DFT results

La4InTe3 (lanthanum indium telluride) (I4/mmm), (100)-oriented surface, 16.0 Å film by PBEsol → surface energy per unit area 0.56 J/m²
Ti-Pd-In compound Ti2Pd2In (P4/mbm), (100)-oriented surface, 3.7 Å film by LDA (remark: doubtful: it includes the strain energy of another functional's geometry) → surface energy per unit area 2.02 J/m²
Au-In compound Au8In (C2/m), (100)-oriented surface, 4.3 Å film by LDA (remark: doubtful: it includes the strain energy of another functional's geometry) → surface energy per unit area 1.72 J/m²
Cd3Zn2S5 (Imm2), (100) surface, 5.9 Å film by PET-OMat-S (machine-learned potential) → surface energy per unit area 0.39 J/m²